Simulation summary

Compound & Space group & Theory & Remark & Mixing enthalpy with respect to P4/mmm Sr2ZrRuO6 and P4/mmm Ba2ZrRuO6 [meV per atom] \\
\hline
BaSrZrRuO6 & Pmmm, no. 47 & MACE-MPA-0 (machine-learned potential) & doubtful: the cell and its end members may not have kept one structure & 1.846 \\